Calculated properties

## rutile MgF$_{2}$ (No. 136), Rh$_{Mg}$
DFT (r2SCAN) results
nearest-neighbour distance d$_{NN}$ of Rh (neighbour: F), charge +2: 1.90 Å
displacement of Rh from the lattice site in charge state +2: 0.02 Å
nearest-neighbour distance d$_{NN}$ of Rh (neighbour: F), charge +1: 1.98 Å
displacement of Rh from the lattice site in charge state +1: 0.01 Å
nearest-neighbour distance d$_{NN}$ of Rh (neighbour: F), charge 0: 2.05 Å
displacement of Rh from the lattice site in charge state 0: 0.01 Å